Task: estimate the r2SCAN+rVV10 result for a bilayer of H-MoSTe (Te-Mo-S from the bottom) on WSe2 in AbA AcA stacking (stacking sequence read from the bottom up, capital letters denote anions, lattice-matched by strain) (remark: not checked against measurements).
Answer: relative stacking energy (AbA BaB set to zero) 74.29 meV per unit cell, interlayer distance between facing atomic planes 4.028 angstrom and potential step (top vacuum minus bottom vacuum) -1479.1 mV

Task: estimate the optB86b-vdW result for an AbA-CbC-stacked bilayer of Janus WSSe (S-W-Se, bottom to top) on MoSe2 (stacking sequence read from the bottom up, capital letters denote anions, lattice-matched by strain) (remark: not checked against measurements; sensitive to the choice of valence shells).
Answer: relative stacking energy (AbA BaB set to zero) 16.81 meV per unit cell and interlayer distance between facing atomic planes 3.174 angstrom

Task: estimate the HSE06-D3(BJ) on r2SCAN+rVV10 geometries result for a bilayer of WSSe (S-W-Se from the bottom) on MoSSe (S-Mo-Se from the bottom) in AbA CbC stacking (stacking sequence read from the bottom up, capital letters denote anions, lattice-matched by strain) (remark: not checked against measurements; sensitive to the layer spacing, which this method didn't relax).
Answer: relative stacking energy (AbA BaB set to zero) 26.59 meV per unit cell